1. PbCdTe2 (R-3m), Al substituting for Pb, 14.3% Al: PBEsol density of states within about 0.4 eV of the Fermi level 0.183 states/eV per atom
2. NbMo3As4 (Pm), neutral As-on-Mo antisite (site 2 of 3), under -1% of biaxial strain in the (001) plane (on the ordered crystal's own axes), 32-atom cell: PBEsol density of states within about 0.4 eV of the Fermi level 0.537 states/eV per atom
3. hexagonal Ta$_{5}$Si$_{3}$: PBEsol density of states within about 0.4 eV of the Fermi level 0.620 states/eV per atom
4. fluorite-type PtSn$_{2}$ (Fm$\bar{3}$m, no. 225), neutral Sn vacancy defect, 24-atom cell: PBEsol (remark: doubtful) density of states within about 0.4 eV of the Fermi level 0.387 states/eV per atom
5. Ca2SnPCl3 (P4/mmm): r2SCAN density of states within about 0.4 eV of the Fermi level 0.115 states/eV per atom
6. Pt$_{3}$SiGe (Cmcm, no. 63): PBE density of states within about 0.4 eV of the Fermi level 0.387 states/eV per atom, energy of mixing from Pt3Ge2 and Pt3Si2 in the Cmcm structure -15.18 meV/atom
7. AuNiO$_{2}$ (P6$_{3}$/mmc, no. 194): PBEsol density of states within about 0.4 eV of the Fermi level 0.540 states/eV per atom, spin polarisation near the Fermi level 48.61 %, largest spin moment on one atom 0.626 μB
8. Fe3O4 (I41/amd), Ga substituting for Fe (4-fold site), 1 in 12: PBE (remark: not the ground state; doubtful) density of states within about 0.4 eV of the Fermi level 0.819 states/eV per atom, spin polarisation near the Fermi level -39.38 %, net spin moment of the cell 50.37 μB
9. Fe2PCl, Si substituting for P in a sheet, 11.1% Si: PBEsol density of states within about 0.4 eV of the Fermi level 0.736 states/eV per atom, spin polarisation near the Fermi level -12.10 %
10. Au$_{4}$In$_{4}$SnSb$_{3}$ (Amm2, no. 38): PBEsol density of states within about 0.4 eV of the Fermi level 0.390 states/eV per atom
11. Hf$_{2}$AgCd (P4mm, no. 99), under -1.5% of biaxial strain in the (001) plane: PBE density of states within about 0.4 eV of the Fermi level 0.488 states/eV per atom
12. PtAg (P4/mmm, no. 123): PBEsol (remark: doubtful) density of states within about 0.4 eV of the Fermi level 0.743 states/eV per atom
13. Fe$_{7}$Ru (Im$\bar{3}$m, no. 229): PBEsol density of states within about 0.4 eV of the Fermi level 0.970 states/eV per atom, spin polarisation near the Fermi level 30.83 %, largest spin moment on one atom 2.315 μB
14. SrNi$_{2}$As$_{2}$ (I4/mmm, no. 139), As-site P, under +3% of biaxial strain in the (001) plane (on the ordered crystal's own axes), 25% P: PBE density of states within about 0.4 eV of the Fermi level 0.544 states/eV per atom
15. Mo2PAs3 (Cm), Si substituting for As (site 1 of 3), 16.7% Si: PBE density of states within about 0.4 eV of the Fermi level 0.334 states/eV per atom
16. LiRh2Si2 (P4/mbm), neutral Rh vacancy, 30-atom cell: LDA density of states within about 0.4 eV of the Fermi level 0.278 states/eV per atom